{"formula": "the reaction NH3* + Cl* → NH2* + HCl* on Si-terminated hexagonal MoSi2(10-11)", "xc": "r²SCAN+rVV10//rev-vdW-DF2", "remark": "the same calculation in rev-vdW-DF2 missed its lab check; the barrier may be too low, as DFT didn't follow the whole path", "activation barrier from the separately adsorbed reactants [eV]": 1.59}